Calculated properties

At the GGA-PBEsol level, the Cs₂IrFCl₅(100) surface (space group No. 107) (slab thickness = 7.1 Å) shows a surface energy γ of 0.1 J/m^2.

According to TM, the RhPt₈Al₂(001) surface (space group No. 12) (slab thickness = 5.9 Å) (remark: doubtful: it includes the strain energy of another functional's geometry) has a surface energy γ of 2.2 J/m^2.

According to TM, the KYO₂(112̄0) surface (space group No. 194) (slab thickness = 8.6 Å) (remark: doubtful: it includes the strain energy of another functional's geometry) has a surface energy γ of 1.3 J/m^2.

According to HSE06, the (001) surface of NiCu2Sn4 (space group C2/m) (10.3 Å film) (remark: doubtful: it includes the strain energy of another functional's geometry) has a surface energy γ of 0.7 J/m^2.

At the SOGGA level, the CaYO₄(010) surface (space group No. 8) (slab thickness = 3.7 Å) (remark: doubtful: it includes the strain energy of another functional's geometry) shows a surface energy γ of 1.0 J/m^2.

At the MACE-MPA-0 (machine-learned potential) level, the MgNiIn(100) surface (space group No. 62) (slab thickness = 17.0 Å) shows a surface energy γ of 0.9 J/m^2.

At the HISS level, the YPt₄Ge(001) surface (space group No. 51) (slab thickness = 13.7 Å) (remark: doubtful: it includes the strain energy of another functional's geometry) shows a surface energy γ of 1.0 J/m^2.

According to GGA-PBEsol, the thallium hexafluorogermanate(110) surface (space group No. 225) (slab thickness = 12.0 Å) has a surface energy γ of 0.1 J/m^2.

At the GGA-PBEsol level, the (10-10) surface of TaMoAs2 (space group P-3m1) (5.7 Å film) shows a surface energy γ of 1.4 J/m^2.

According to r²SCAN, the CdHg₄Se₃Te₂(100) surface (space group No. 44) (slab thickness = 8.9 Å) has a surface energy γ of 0.2 J/m^2.

According to GGA-PBEsol, the Ti₃Pt₃Ge₂Si(100) surface (space group No. 44) (slab thickness = 4.2 Å) has a surface energy γ of 2.1 J/m^2.

According to WC, the (100) surface of YSc2N3 (space group Cmcm) (17.1 Å film) (remark: doubtful: it includes the strain energy of another functional's geometry) has a surface energy γ of 1.6 J/m^2.

According to r²SCAN, the BaNiCu₂(112̄0) surface (space group No. 166) (slab thickness = 4.2 Å) has a surface energy γ of 1.0 J/m^2.

According to HSE06, the MgCd₂STe₂(112̄0) surface (space group No. 156) (slab thickness = 4.4 Å) has a surface energy γ of 0.2 J/m^2.

According to vdW-DF3-opt2, the Cs₃ClBr₂(101̄0) surface (space group No. 164) (slab thickness = 8.7 Å) (remark: doubtful: it includes the strain energy of another functional's geometry) has a surface energy γ of 0.3 J/m^2.

According to HISS, the TaAu₅(100) surface (space group No. 12) (slab thickness = 11.9 Å) (remark: doubtful: it includes the strain energy of another functional's geometry) has a surface energy γ of 1.0 J/m^2.

At the r²SCAN+D3(BJ)-ATM level, the Rb₂MgCdF₆(110) surface (space group No. 225) (slab thickness = 9.0 Å) shows a surface energy γ of 1.0 J/m^2.

At the GGA-PBEsol level, the HfZr₂NbN₄(112̄0) surface (space group No. 166) (slab thickness = 8.0 Å) shows a surface energy γ of 2.9 J/m^2.

At the r²SCAN+SOC level, the (11-20) surface of BaYZn2Ge2 (space group P-3m1) (6.4 Å film) (remark: doubtful: it includes the strain energy of another functional's geometry) shows a surface energy γ of 1.0 J/m^2.

At the r²SCAN level, the (001) surface of CoNiSi2 (space group P21) (4.4 Å film) shows a surface energy γ of 1.4 J/m^2.

According to PET-OMAD-S (machine-learned potential), the ZrIrPtZn(100) surface (space group No. 119) (slab thickness = 4.1 Å) has a surface energy γ of 2.0 J/m^2.

At the r²SCAN level, the YMn₂Si(112̄0) surface (space group No. 160) (slab thickness = 5.8 Å) (remark: doubtful: it includes the strain energy of another functional's geometry) shows a surface energy γ of 1.5 J/m^2.

According to optB88-vdW, the Sn₃Si₆C(010) surface (space group No. 44) (slab thickness = 5.9 Å) (remark: doubtful: it includes the strain energy of another functional's geometry) has a surface energy γ of 1.1 J/m^2.

At the HSE06 level, the Rb₂AgNbS₄(100) surface (space group No. 70) (slab thickness = 7.3 Å) (remark: doubtful: it includes the strain energy of another functional's geometry) shows a surface energy γ of 0.9 J/m^2.

According to rSCAN, the (100) surface of Y2VAsO8 (space group I-4m2) (3.5 Å film) (remark: doubtful: it includes the strain energy of another functional's geometry) has a surface energy γ of 0.8 J/m^2.

At the GGA-PBEsol level, the WMo₂Ge₄Si₂(110) surface (space group No. 42) (slab thickness = 8.0 Å) shows a surface energy γ of 2.2 J/m^2.

At the PBEsol+SOC level, the UPO₄Cl(001) surface (space group No. 63) (slab thickness = 3.5 Å) (remark: doubtful: differences from other cells or methods may come from unequal k-meshes, smearings or other settings) shows a surface energy γ of 0.7 J/m^2.

At the vdW-DF3-opt2 level, the CaSc₄Pd₅(110) surface (space group No. 123) (slab thickness = 9.4 Å) (remark: doubtful: it includes the strain energy of another functional's geometry) shows a surface energy γ of 1.3 J/m^2.

According to r²SCAN, the TaAsTe(100) surface (space group No. 71) (slab thickness = 5.4 Å) has a surface energy γ of 1.0 J/m^2.

According to GGA-PBEsol, the (100) surface of Sr2MgSb2 (space group Cmc21) (7.1 Å film) has a surface energy γ of 0.8 J/m^2.

According to r²SCAN, the (10-10) surface of LaScNi2Ga2 (space group P-3m1) (3.7 Å film) has a surface energy γ of 1.7 J/m^2.

According to rev-vdW-DF2, the (101) surface of Ti4NbGe3 (space group I4/mcm) (11.3 Å film) (remark: doubtful: it includes the strain energy of another functional's geometry) has a surface energy γ of 2.0 J/m^2.